DFT results

L10 FePt (space group P4/mmm), +3% shear strain between [110] and [001]
functional: DFT (r2SCAN)
computed band gap: 0.00 eV

BaSn2Te3 (space group #164), P3m1 order with 33% unlike pairs
functional: PET-OMAD-S (machine-learned potential)
elastic Debye temperature: 185.6 K

Ca2O8SnTi2 (space group #12)
functional: AM05
computed band gap: 3.08 eV

FeV2W (space group #225)
functional: MACE-MPA-0 (machine-learned potential)
volume: 13.4 Å³ per atom